Calculated properties

A F substitutional on O paired with a La substitutional on Hf (F_O–La_Hf) in hafnium dioxide (HfO2) (Pca2_1) (charge -1, spin 1/2, on the O site with 3 Hf at a mean 2.10 Å, about C1 symmetry, nucleus: Hf with 7 O at 2.03 to 2.26 Å, 5.74 Å from the atom with the most spin) was studied in DFT-HSE06 (remark: hardly checked against measurements for such a metal; this charge is never the stable one; the electron may be partly the host's own; the orbital term is left out, and may be large; the isotropic part lacks core polarization), where its isotropic ¹⁷⁷Hf hyperfine coupling a equals 15.3 MHz and its axial ¹⁷⁷Hf hyperfine coupling b (A∥ = a + 2b) equals 0.41 MHz. N on O's site next to N on O's site in HfZrO4 (Pc) (polar orthorhombic phase, Hf and Zr in alternate (001) planes, charge +1, spin 1/2, on the O site with 1 Hf and 2 Zr at a mean 2.11 Å and the O site with 1 Hf and 2 Zr at a mean 2.11 Å, about C1 symmetry, nucleus: Hf with 6 O at 2.05 to 2.23 Å and 2 N at 2.16 to 2.90 Å, 2.16 Å from the atom with the most spin) was studied in r2SCAN on HSE06 geometries (remark: the isotropic part lacks core polarization), where its isotropic ¹⁷⁷Hf hyperfine coupling a equals -7.93 MHz and its axial ¹⁷⁷Hf hyperfine coupling b (A∥ = a + 2b) equals 0.61 MHz.